First-principles data

Formula	Case	Functional	Remark	Lower limit of log10 of the uptake-rate ratio Cu(111)/HfO2 at 150 °C	Lower limit of log10 of the uptake-rate ratio Cu(111)/HfO2 at 250 °C	Lower limit of log10 of the uptake-rate ratio Cu(111)/HfO2 at 350 °C	Upper limit of the common logarithm of the uptake rate on Cu(111) divided by that on HfO2, 150 °C	Upper limit of the common logarithm of the uptake rate on Cu(111) divided by that on HfO2, 250 °C	Upper limit of the common logarithm of the uptake rate on Cu(111) divided by that on HfO2, 350 °C
clean Cu(111) surface versus an a-HfO2 surface with 6.7 OH groups per nm²	initial uptake of HfCl4 after the inhibitor trimethoxy(phenyl)silane (100 Pa; a full layer wherever it stays), partial pressure of the precursor: 10 Pa	transition-state theory on rev-vdW-DF2//r²SCAN+rVV10 (no better than guessing on published processes)	this method missed its lab check on sticking probabilities; first steps on ideal surfaces, not a film's selectivity; one patch of a glass that a learned potential made; the limits are for a further step that takes 1 s or no time; this approach missed its lab check on selectivity; uptake on HfO2 is rough	4.7	1.8	-0.1	13.5	12.0	10.9